{"compound": "ferroelectric Pca2_1 ZrO2(111) film sandwiched between Ru(0001) electrodes under short-circuit conditions", "system": "6 cation planes thick, hcp Ru strained to fit the film, abrupt single-domain model, polarization counted from cubic fluorite, with 1 O removed for each outermost cation at its top interface, polarized toward the top interface, at the interface that the polarization points away from", "method": "r²SCAN+rVV10", "remark": "not checked against measurements", "areal density of O(film)–Ru(electrode) contacts [per nm²]": 10.9, "smallest interatomic separation between film-side O and electrode-side Ru [angstrom]": 1.98, "mean contact distance d(O_film–Ru_electrode) [angstrom]": 2.18, "areal density of Zr(film)–Ru(electrode) contacts [per nm²]": 32.8, "smallest interatomic separation between film-side Zr and electrode-side Ru [angstrom]": 2.91, "mean contact distance d(Zr_film–Ru_electrode) [angstrom]": 3.42}
{"compound": "ferroelectric Pca2_1 Hf0.5Zr0.5O2(001) film sandwiched between O-terminated RuO2(100) electrodes under short-circuit conditions", "system": "8 cation planes thick, ordered alloy, rutile RuO2 strained to fit the film, abrupt single-domain model, polarization counted from cubic fluorite, with 1/2 H added for each outermost cation at its top interface, polarized toward the top interface, at the interface that the polarization points away from", "method": "r²SCAN+rVV10", "remark": "not checked against measurements; an electrode reconstructed; the film reconstructed here", "areal density of O(film)–Ru(electrode) contacts [per nm²]": 7.6, "smallest interatomic separation between film-side O and electrode-side Ru [angstrom]": 1.82, "mean contact distance d(O_film–Ru_electrode) [angstrom]": 1.92, "areal density of Hf(film)–O(electrode) contacts [per nm²]": 6.3, "smallest interatomic separation between film-side Hf and electrode-side O [angstrom]": 2.12, "mean contact distance d(Hf_film–O_electrode) [angstrom]": 2.35}